Computed values

Compound  Symmetry  Case  Method  Remark  Result  lab value
Ir-Ni-Cu-Al compound IrNiCu2Al4  Cmm2, #35  neutral iridium on the nickel site, 32-atom supercell, elemental reference states  PET-OMat-S (machine-learned potential)  -  defect formation energy -1.2 eV  -
Sr2Pt4Si3 (strontium platinum silicide)  C2, #5  neutral helium interstitial, 36-atom supercell, elemental reference states  GGA-PBEsol  doubtful: the cell, or its vacuum, may be too small for this result  defect formation energy 0.9 eV  -
Co-Pt compound CoPt3  I4/mmm, #139  -  r2SCAN-L  -  density of states within about 0.2 eV of the Fermi level 1.211 states/eV per atom; mean Fermi velocity 2.941 10⁵ m/s; spin polarisation near the Fermi level -24.18 %; largest spin moment on one atom 2.012 μB  CoPt3 (Cu3Au type, Pm-3m): ordered moment = 1.64 μB (for Co, atomically ordered)
LaYTe2O2  Aea2, #41  -  r2SCAN+rVV10  doubtful: it includes the strain energy of another functional's geometry  energy of formation -2.6 eV per atom  -
chalcopyrite magnesium germanium diarsenide  -  bismuth dopant on an arsenic site, 1 out of 16  HSE  -  computed widest gap near the Fermi level 1.320 eV; computed gap between filled and empty levels 1.320 eV  -
TiSn3S3Se5  Pm, #6  -  r2SCAN+D3(BJ)  -  mean electron mass 0.61 electron masses  -
In2SiO5  P-1, #2  -  r²SCAN  -  energy of formation -2.3 eV per atom  -
Cs2CuNbS4 (cesium copper niobium sulfide)  Fddd, #70  -  PET-OMat-S (machine-learned potential)  -  elastic Debye temperature 148.3 K  -